{"compound": "CuNbTe2", "space_group": "P2_1/m", "method": "HSE06", "computed band gap [eV]": 0.00}